First-principles data

| compound | space group | functional | result |
|---|---|---|---|
| Bi2GeO4F2 | I4/mmm | DFT (PBE) | density 8.72 g/cm³; E_hull (compound itself excluded from the hull) 187 meV/atom; cohesive energy (E_coh) 4.18 eV/atom |
| Lu4Ru4Ir3As6 | I4/mmm | DFT (PBE) | density 12.33 g/cm³; E_hull (compound itself excluded from the hull) 21 meV/atom; cohesive energy (E_coh) 5.67 eV/atom; total DOS at the Fermi energy 0.58 per eV per atom |
| Tl2Fe4O7 | Cm | DFT (r2SCAN) | density 6.29 g/cm³; cohesive energy (E_coh) 4.61 eV/atom |
| Li3LuF6 | P-31c | DFT (r2SCAN) | density 4.83 g/cm³; cohesive energy (E_coh) 5.04 eV/atom |
| TiTaO4 | Cmmm | DFT (r2SCAN) | density 7.22 g/cm³; E_hull (compound itself excluded from the hull) 28 meV/atom; cohesive energy (E_coh) 7.12 eV/atom; total DOS at the Fermi energy 0.36 per eV per atom |
| CsMgCo2O6 | P-1 | DFT (r2SCAN) | density 4.16 g/cm³; E_hull (compound itself excluded from the hull) 95 meV/atom; cohesive energy (E_coh) 4.40 eV/atom |
| Mn3Cl5F | P-1 | r2SCAN+U+rVV10 | density 3.27 g/cm³; E_hull (compound itself excluded from the hull) 52 meV/atom |
| LiNiSnO4 | Imma | DFT (r2SCAN) | density 5.38 g/cm³; E_hull (compound itself excluded from the hull) 41 meV/atom; cohesive energy (E_coh) 4.63 eV/atom |